DFT results

r²SCAN+rVV10 run on TaS4 in C2/c finished: mean phonon frequency (Ta) = 159 cm-1, mean phonon frequency (S) = 276 cm-1
r²SCAN run on FeB-type HfSi, at 300 K (remark: metallic, and in good metals electrons carry most of the heat; the lattice part leaves out scattering by electrons, so may be too high) finished: electronic thermal conductivity by Wiedemann Franz at 300 K = 41 W/(m K), lattice thermal conductivity = 40 W/(m K), isotopically pure lattice thermal conductivity = 48 W/(m K), lattice thermal conductivity in 100 nm grains = 16 W/(m K), lattice thermal diffusivity = 18 mm²/s, isochoric heat capacity = 2.16 MJ/(m³ K), heat capacity weighted anharmonic linewidth percent of frequency = 0.25
r²SCAN run on GaInLa2O6 in P2_1/c finished: vibrational free energy (50 K) = 55 meV/atom, vibrational free energy (100 K) = 53 meV/atom, vibrational free energy (200 K) = 42 meV/atom, vibrational free energy (298 K) = 23 meV/atom, vibrational free energy (600 K) = -75 meV/atom, vibrational free energy (1000 K) = -262 meV/atom
r²SCAN run on AgY2F7 in R-3m (remark: without LO-TO splitting) finished: highest zone-center phonon = 517 cm-1
HSE06 + SOC run on PdK2F6 in P-3m1, hole carriers (remark: The holes are so heavy that they may hop rather than move in bands, which the calculation assumes) finished: highest power factor over relaxation time (300 K) = 11 ×10¹⁰ W/(m K² s), highest power factor over relaxation time (600 K) = 9.6 ×10¹⁰ W/(m K² s), highest power factor over relaxation time (900 K) = 8.9 ×10¹⁰ W/(m K² s)
HSE06 + SOC run on ZnNiC4N4 in P4_2/mcm, hole carriers (remark: The holes are so heavy that they may hop rather than move in bands, which the calculation assumes) finished: highest power factor over relaxation time (300 K) = 1.9 ×10¹⁰ W/(m K² s), highest power factor over relaxation time (600 K) = 1.1 ×10¹⁰ W/(m K² s), highest power factor over relaxation time (900 K) = 0.81 ×10¹⁰ W/(m K² s)
r²SCAN run on K3NbO8 in I-42m finished: electron Frohlich coupling = 10.8, hole Frohlich coupling = 13.5, mean longitudinal polar phonon = 27 meV
r²SCAN+rVV10 run on ZnLaAsSe in R-3m, at 300 K finished: median speed (heat carriers along the worst direction) = 0.95 km/s, median lifetime (heat carriers along the worst direction) = 96 ps
r²SCAN+rVV10 run on Eu2RbBr5 in I4/mcm finished: vibrational free energy (50 K) = 15 meV/atom, vibrational free energy (100 K) = 6 meV/atom, vibrational free energy (200 K) = -26 meV/atom, vibrational free energy (298 K) = -70 meV/atom, vibrational free energy (600 K) = -251 meV/atom, vibrational free energy (1000 K) = -550 meV/atom
HSE06 + SOC run on AlHg2CuSe4 in I-4 finished: undoped carriers of each sign (600 K) = 5.1e+15 per cm³, undoped carriers of each sign (900 K) = 1.5e+17 per cm³
r²SCAN run on M'-type TaDyO4, at 600 K finished: cubic forces at classical thermal displacements percent of harmonic = 20, four phonon percent of heat carrying phonons scattering = 9, tunnelling percent of conductivity = 14
r²SCAN+U and HSE06 run on A-site-ordered perovskite Al4Mn3YO12 finished: electronic permittivity = 4.31, ionic permittivity = 14.5, refractive index = 2.08, birefringence = 0.000, reflectance below the gap = 0.122, electronic polarisability = 23.1 Å³ per formula unit